compound; symmetry; case; theory; result
ordered Mg₀.₂Cd₀.₈Se₀.₄Te₀.₆; R3m; at 6 GPa; HSE06; change in volume -10.47 %
ordered Pd₂In₀.₅Ga₀.₅Al₂; C2/m; -; PBEsol; volume 16.5 Å³ per atom
calcium scandium niobium oxide (Ca₂ScNbO₆); Fm3̄m; -; MACE-MPA-0 (machine-learned potential); formation energy -3.11 eV per atom
ordered In₀.₂₅Al₀.₇₅Bi; P3m1; -; PBEsol+SOC; lowest optical phonon at the zone centre (negative if imaginary) 20.83 cm⁻¹
IrCuIn₄ intermetallic; P4/mmm; -; OFR2; density of states within about 0.2 eV of the Fermi level 0.472 states/eV per atom
CsYIn2Br5Cl; P1; -; PBEsol; "mean electronic relative permittivity 3.803; long-wavelength refractive index (mean over directions) 1.950"
Zr₃S₃Se₂Te; P3m1; -; rVV10; volume 25.3 Å³ per atom
ordered Ge₀.₆₂₅Si₀.₃₇₅; Cm; +2% (010) biaxial strain; B3LYP+SOC; volume 23.3 Å³ per atom
SrLa intermetallic; P4/nmm; -; WC; calculated band gap 0.00 eV
Cd2SnO4; C2/m; -; PBEsol; calculated band gap 0.55 eV
TaRu₃ intermetallic; Pm3̄m; -; r2SCAN+SOC; formation energy -0.20 eV per atom
C₆Br₄O₆Ru₂; C2/m; at 1 GPa; rVV10; lowest optical phonon at the zone centre (negative if imaginary) 32.04 cm⁻¹